{"compound": "In2TeSe", "space_group": "Cm", "system": "sheet, 1 layer", "method": "PBE+D3", "remark": "doubtful: it includes the strain energy of another functional's geometry", "formation energy from the elements [eV/atom]": -0.38}
{"compound": "Nb2Ta4N3", "space_group": "C2/m", "method": "GGA-PBE", "cell volume per atom [Å3/atom]": 13.5}
{"compound": "Pt2SnSSe5", "space_group": "Cm", "system": "sheet, 1 layer", "method": "GGA-PBEsol", "remark": "doubtful", "VBM depth below vacuum [eV]": 5.54}
{"compound": "Cd4SeTe3 (010)", "space_group": "Cm", "system": "6.9 Å film", "method": "GGA-PBE", "avg. NN distance rNN [Å]": 2.740, "film thickness measured between the outermost atomic centers [Å]": 5.064, "shortest nearest-neighbor distance [Å]": 2.613}
{"compound": "delta′-NbN", "space_group": "P63/mmc", "system": "(10-10) surface, 5.1 Å film", "method": "GGA-PBEsol", "electron work function [eV]": 3.61, "experiment": "NbN (phase not stated): work function = 3.92 eV"}
{"compound": "TiHfN2", "space_group": "P4/mmm", "method": "SCAN", "average DOS within approximately ±0.4 eV of the Fermi level [states/eV per atom]": 0.394}
{"compound": "Pb3Sr2 (100)", "space_group": "P4/mbm", "system": "16.9 Å film", "method": "GGA-PBEsol", "average DOS within approximately ±0.2 eV of the Fermi level [states/eV per atom]": 0.589}
{"compound": "InSn", "space_group": "C2/m", "method": "GGA-PBEsol", "shortest nearest-neighbor distance [Å]": 3.284}
{"compound": "Co", "system": "(0001) film, about 8 Å thick", "method": "RPBE", "average DOS within approximately ±0.2 eV of the Fermi level [states/eV per atom]": 0.699, "spin polarization around the Fermi energy [%]": -58.12, "largest single-site spin moment (m_max) [μB]": 1.751}
{"compound": "SrF2 (010)", "space_group": "Pnma", "system": "3.8 Å film", "method": "GGA-PBEsol", "electron affinity [eV]": 1.49}
{"compound": "orthorhombic PtSi", "space_group": "Pnma", "system": "(001) surface, 8.9 Å film", "method": "GGA-PBEsol", "avg. NN distance rNN [Å]": 2.399, "film thickness measured between the outermost atomic centers [Å]": 7.890, "shortest nearest-neighbor distance [Å]": 2.369}
{"compound": "Zn2CdMgS4", "space_group": "Cm", "method": "GGA-PBEsol", "formation energy from the elements [eV/atom]": -0.91}